Calculated properties

Crystal; System; Functional; Remark; Total energy relative to the ferroelectric orthorhombic phase (Pca21) [meV per formula unit]
antipolar orthorhombic (Pbca) Hf0.5Zr0.5O2 with S on 1.56% of the anion sites; stress-free, one quasi-random Hf16Zr16O63S cell; DFT-PBEsol; not checked against measurements; -15.8
tetragonal (P42/nmc) HfO2 co-doped with 12.5 at.% Al and 6.25 at.% Mo (cation basis); stress-free, Hf26Al4Mo2O64 SQS supercell, one configuration; r2SCAN+rVV10; "this method missed its lab check; the tetragonal cell is distorted, and is tetragonal only on average"; -37.9
tetragonal (P42/nmc) HfO2 co-doped with 3.12 at.% Ba and 6.25 at.% Ta (cation basis); stress-free, Hf29Ta2BaO64 SQS supercell, one configuration; DFT (LDA); "the same calculation in r2SCAN+rVV10 missed its lab check; the tetragonal cell is distorted, and is tetragonal only on average"; 39.5
centrosymmetric orthorhombic (Pbcn) HfO2 with Sr dopants on 3.12% and W dopants on 3.12% of the metal sites; stress-free, Hf30SrWO64 SQS supercell, one configuration; DFT-r2SCAN; not checked against measurements; 5.1
tetragonal (P42/nmc) HfO2 co-doped with 3.12 at.% Si and 3.12 at.% Sn (cation basis); stress-free, Hf30SiSnO64 SQS supercell, one configuration; HSE06 on r2SCAN+rVV10 geometries; "the same calculation in r2SCAN+rVV10 missed its lab check; the tetragonal cell is distorted, and is tetragonal only on average"; 11.3
Y-V co-doped m-ZrO2 (P21/c), 3.12 cat% Y and 3.12 cat% V; stress-free, Zr30YVO64 SQS supercell, one configuration; HSE06 on r2SCAN+rVV10 geometries; not checked against measurements; -52.3
tetragonal (P42/nmc) HfO2 co-doped with 6.25 at.% La and 6.25 at.% P (cation basis); stress-free, Hf28La2P2O64 SQS supercell, one configuration; DFT-r2SCAN; "the same calculation in r2SCAN+rVV10 missed its lab check; the polar phase is strongly distorted; the tetragonal cell is distorted, and is tetragonal only on average"; -79.2
monoclinic (P21/c) HfO2 with Ba on 6.25% of the cation sites and Mo on 6.25% of the cation sites; stress-free, one quasi-random Hf28Ba2Mo2O64 cell; r2SCAN+rVV10; not checked against measurements; -17.2
antipolar o-HfO2 (Pbca) with 12.5% of cation sites occupied by Sc and 6.25% by W; stress-free, Hf26Sc4W2O64 SQS supercell, one configuration; DFT-PBEsol; not checked against measurements; -10.3
tetragonal (P42/nmc) ZrO2 co-doped with 3.12 at.% Ca and 6.25 at.% Nb (cation basis); stress-free, Zr29Nb2CaO64 SQS supercell, one configuration; r2SCAN+rVV10; this method missed its lab check; 16.2
La-P co-doped m-Hf0.5Zr0.5O2 (P21/c), 3.12 cat% La and 3.12 cat% P; stress-free, Hf15Zr15LaPO64 SQS supercell, one configuration; DFT-r2SCAN; not checked against measurements; -31.7
Sc-W co-doped m-ZrO2 (P21/c), 12.5 cat% Sc and 6.25 cat% W; stress-free, Zr26Sc4W2O64 SQS supercell, one configuration; HSE06 on r2SCAN+rVV10 geometries; not checked against measurements; -66.1
antipolar orthorhombic (Pbca) ZrO2 with Mg on 3.12% of the cation sites and W on 3.12% of the cation sites; stress-free, one quasi-random Zr30MgWO64 cell; DFT (LDA); not checked against measurements; -13.7
Tb-doped m-HfO2 (P21/c), 12.5 cat% Tb, with 3.12% compensating O vacancies; stress-free, Hf28Tb4O62 SQS supercell, one configuration; r2SCAN+rVV10; not checked against measurements; -17.6
antipolar orthorhombic (Pbca) HfO2 with Se on 1.56% of the anion sites; unstrained Hf32O63Se supercell; r2SCAN+rVV10; not checked against measurements; -21.3
tetragonal P42/nmc Hf0.5Zr0.5O2 with K substituting 6.25% of the cation sites and charge-compensating vacancies on 4.69% of the O sites; stress-free, Hf15Zr15K2O61 SQS supercell, one configuration; DFT-r2SCAN; "the same calculation in r2SCAN+rVV10 missed its lab check; a more distorted form of the stress-free polar phase is lower; the tetragonal cell is distorted, and is tetragonal only on average"; -51.8
tetragonal (P42/nmc) ZrO2 with Sc on 6.25% of the cation sites and H on 3.12% of the anion sites; stress-free, one quasi-random Zr30Sc2O62H2 cell; DFT-r2SCAN; the same calculation in r2SCAN+rVV10 missed its lab check; 27.5
non-polar orthorhombic (Pbcn) HfO2 with Sr on 3.12% of the cation sites, compensating vacancies on 1.56% of the O sites and uncompensated vacancies on 1.56% of the O sites; stress-free, one quasi-random Hf31SrO62 cell; HSE06 on r2SCAN+rVV10 geometries; not checked against measurements; 24.2
antipolar orthorhombic (Pbca) HfO2 with La on 12.5% of the cation sites and compensating vacancies on 3.12% of the O sites, with the dopants clustered on neighbouring sites; unstrained Hf28La4O62 supercell; HSE06 on r2SCAN+rVV10 geometries; "not checked against measurements; the polar phase is strongly distorted"; -7.8
co-substituted antipolar Pbca-ZrO2 with V at a cation fraction of 3.12% and N at an anion fraction of 1.56%; stress-free, Zr31VO63N SQS supercell, one configuration; HSE06 on r2SCAN+rVV10 geometries; not checked against measurements; 2.1
cation-anion co-doped m-HfO2 (P21/c), Sc on 3.12% of cation sites, H on 1.56% of anion sites; stress-free, Hf31ScO63H SQS supercell, one configuration; DFT-r2SCAN; not checked against measurements; -63.8
Hf0.75Zr0.25O2 in the antipolar Pbca structure with a cation-site Ti doping level of 6.25%; stress-free, Hf23Zr7Ti2O64 SQS supercell, one configuration; HSE06 on r2SCAN+rVV10 geometries; not checked against measurements; -8.6
non-polar orthorhombic (Pbcn) HfO2 with Sc on 6.25% of the cation sites and H on 3.12% of the anion sites; stress-free, one quasi-random Hf30Sc2O62H2 cell; DFT-PBEsol; not checked against measurements; 77.3
tetragonal (P42/nmc) ZrO2 with Ba on 6.25% of the cation sites and W on 6.25% of the cation sites; stress-free, one quasi-random Zr28Ba2W2O64 cell; r2SCAN+rVV10; "this method missed its lab check; the tetragonal cell is distorted, and is tetragonal only on average"; -26.9